Simulation summary

Task: estimate the DFT-r2SCAN result for a ScHfCoZn(110) slab (P4mm, tetragonal) (9.0 Å film).
Answer: total magnetic moment per atom 0.01 Bohr magnetons per atom

Task: estimate the DFT-r2SCAN result for a Cr5Rh(110) slab (P4/mmm, tetragonal) (8.0 Å film) (remark: doubtful: the cells may be in different spin or electronic states, so their differences needn't come from the stated change).
Answer: total magnetic moment per atom 1.89 Bohr magnetons per atom

Task: estimate the DFT-r2SCAN result for a CoNi2Zn(110) slab (P4/mmm, tetragonal) (5.3 Å film).
Answer: total magnetic moment per atom 0.77 Bohr magnetons per atom

Q: What does N12 give for La4Ni5PtMn2Si8 (I-42m)?
A: The total magnetic moment per atom is 0.24 Bohr magnetons per atom.

Task: estimate the r2SCAN+rVV10 result for an atomically thin sheet of MgMn2Cl6 (C2/m, monoclinic) (1 layer) (remark: not the ground state).
Answer: total magnetic moment per atom 1.11 Bohr magnetons per atom

Task: estimate the DFT-HSE06 result for the (110) surface of NbRhSb (F-43m) (6.5 Å film).
Answer: total magnetic moment per atom 0.11 Bohr magnetons per atom

Task: estimate the DFT-PBEsol result for Pt4Ni3Sn (I4/mmm, tetragonal).
Answer: total magnetic moment per atom 0.25 Bohr magnetons per atom

Q: What does vdW-DF-cx give for RuFeIrSi (F-43m)?
A: The total magnetic moment per atom is 1.03 Bohr magnetons per atom.

Task: estimate the DFT-r2SCAN result for the (001) surface of LiVSi2O6 (C2/c) (7.4 Å film).
Answer: total magnetic moment per atom 0.20 Bohr magnetons per atom

Task: estimate the DFT-PBEsol result for a (001) thin film of Fe2Pd8Au (about 12 Å thick (on the ordered crystal's own axes), with Ni for the outermost Pd).
Answer: total magnetic moment per atom 0.86 Bohr magnetons per atom

Task: estimate the r2SCAN+rVV10 result for a Ti3TaCoAl5(110) slab (P4mm, tetragonal) (4.0 Å film).
Answer: total magnetic moment per atom 0.36 Bohr magnetons per atom

Task: estimate the DFT-r2SCAN result for a MnCr2TeO8(010) slab (Cmmm, orthorhombic) (9.6 Å film) (remark: not the ground state).
Answer: total magnetic moment per atom 0.75 Bohr magnetons per atom

Q: What does vdW-DF-cx give for a (10-10) film of Ag2CrO2 (about 10 Å thick)?
A: The total magnetic moment per atom is 0.52 Bohr magnetons per atom.

Q: What does DFT-PBEsol give for a (010) thin film of Fe2PVO7 (about 8 Å thick ({11-20} on the underlying hexagonal axes), with Se for the outermost O)?
A: The total magnetic moment per atom is 0.73 Bohr magnetons per atom.

Q: What does DFT-PBEsol give for CaMnOS (Cmc21, orthorhombic) (remark: not the ground state)?
A: The total magnetic moment per atom is 1.25 Bohr magnetons per atom.

Q: What does WC give for Fe5Rh3 (Im-3m)?
A: The total magnetic moment per atom is 2.20 Bohr magnetons per atom.

Q: What does OFR2 give for Sr2Co3O5 (Immm, orthorhombic)?
A: The total magnetic moment per atom is 0.70 Bohr magnetons per atom.

Task: estimate the DFT-r2SCAN result for a tetragonal Sr2CoOsO6(100) slab (5.5 Å film).
Answer: total magnetic moment per atom 0.50 Bohr magnetons per atom

Q: What does DFT-PBEsol give for a nickel(II) molybdate(110) slab (Cmcm, orthorhombic) (4.7 Å film)?
A: The total magnetic moment per atom is 0.33 Bohr magnetons per atom.

Q: What does DFT-r2SCAN give for Co2Ag2CuRu (C2/m)?
A: The total magnetic moment per atom is 0.91 Bohr magnetons per atom.

Q: What does DFT-HSE06 give for a (101) thin film of TaRu5Si4 (about 9 Å thick (on the ordered crystal's own axes), with Co for the outermost Ru)?
A: The total magnetic moment per atom is 0.06 Bohr magnetons per atom.

Q: What does HSE12s give for BaMnP2Se8 (P-3)?
A: The total magnetic moment per atom is 0.25 Bohr magnetons per atom.

Q: What does DFT-PBEsol give for CoRhNi2Cu3 (P21/m, monoclinic)?
A: The total magnetic moment per atom is 0.47 Bohr magnetons per atom.

Q: What does DFT-PBEsol give for the (001) surface of Rb2MnCu2Te4 (C2/m) (9.6 Å film)?
A: The total magnetic moment per atom is 0.39 Bohr magnetons per atom.

Q: What does DFT-PBEsol give for the (001) surface of Fe4Zn3 (I4/mmm) (10.0 Å film)?
A: The total magnetic moment per atom is 1.03 Bohr magnetons per atom.

Q: What does DFT-HSE06 give for CuNiV2O7 (Cc, monoclinic)?
A: The total magnetic moment per atom is 0.27 Bohr magnetons per atom.

Task: estimate the DFT-r2SCAN result for Fe5Pt2PdNi2 (Pmmm, orthorhombic).
Answer: total magnetic moment per atom 1.74 Bohr magnetons per atom

Task: estimate the WC result for MnIr3 (P63/mmc, hexagonal) (remark: not the ground state).
Answer: total magnetic moment per atom 0.44 Bohr magnetons per atom

Task: estimate the r2SCAN+rVV10 result for a BaV2CoO8(11-20) slab (P-3, trigonal) (7.7 Å film).
Answer: total magnetic moment per atom 0.19 Bohr magnetons per atom

Q: What does DFT (LDA) give for Nb3VTe8 (R-3m) (remark: not the ground state)?
A: The total magnetic moment per atom is 0.12 Bohr magnetons per atom.

Task: estimate the DFT-PBEsol result for a FeNi4Al(100) slab (C2/m, monoclinic) (7.6 Å film).
Answer: total magnetic moment per atom 0.65 Bohr magnetons per atom

Q: What does DFT-HSE06 give for a hexagonal gadolinium oxysulphide(11-20) slab (P-3m1, trigonal) (3.8 Å film)?
A: The total magnetic moment per atom is 2.80 Bohr magnetons per atom.